Crystal	Space group	Method	G [GPa]	Modulus of elasticity in tension [GPa]	experimental value
CuTiTaO<sub>5</sub>	P2<sub>1</sub>	DFT-r2SCAN	34.3	87.9	-
SnRhNa2O6	P21/c	DFT-r2SCAN	78	196	-
AlSb	F-43m	DFT-r2SCAN	33	82	shear modulus = 32.5 GPa (isotropic average), Young's modulus = 79.4 GPa (zincblende, isotropic polycrystal average)
CsCuZnF<sub>6</sub>	Cm	r2SCAN+U	31	80	-
Sr2Al2SiO7	P21	DFT-r2SCAN	57	144	-
Co4Pd6Pt4Be	I4/mmm	DFT-PBEsol	88	233	-
grossular (Ca<sub>3</sub>Al<sub>2</sub>Si<sub>3</sub>O<sub>12</sub>)	-	DFT-r2SCAN	109	269	shear modulus = 107 GPa (grossular garnet)
AlB2-type manganese diboride	P6/mmm	DFT-r2SCAN	165	387	-
V<sub>3</sub>BO<sub>6</sub>	Pnma	r2SCAN+U	102	262	-
Cu2MoO5	C2/m	r2SCAN+U	36	96	-
zirconium monotelluride	I4<sub>1</sub>md	DFT-r2SCAN	56	142	-
AcNbO4	I41/a	DFT-r2SCAN	36	98	-
Na<sub>2</sub>GaMoO<sub>4</sub>	R-3m	r2SCAN+U	66	168	-
CoGe2S4	C2	DFT-r2SCAN	13	35	-
Mn<sub>3</sub>FeRe<sub>3</sub>F<sub>21</sub>	Cc	r2SCAN+U	20	47	-
MgVMo3N6	P6322	DFT-PBEsol	172	423	-
SrMn2GaGe	I4mm	DFT-r2SCAN	45	107	-
ThZr3Pt4	Pmma	DFT-r2SCAN	46	126	-
Hf2Co3Al	P63/mmc	DFT-r2SCAN	72	188	-
LiSiB<sub>6</sub>	Cmce	DFT-r2SCAN	150	347	-
GeVO(PO<sub>4</sub>)	P-1	r2SCAN+U	46	101	-
Li<sub>2</sub>CrVO<sub>4</sub>	P4<sub>1</sub>22	r2SCAN+U	88	218	-
Nd<sub>2</sub>Cu<sub>3</sub>O<sub>6</sub>	C2/m	r2SCAN+U	63	167	-
titanium dioxide-II	-	r2SCAN+U	98	258	TiO2 (P42/mnm): Young's modulus = 284.2 GPa (density 4250 kg/m3, read from graph); TiO2 (rutile, P42/mnm): shear modulus = 108.1 GPa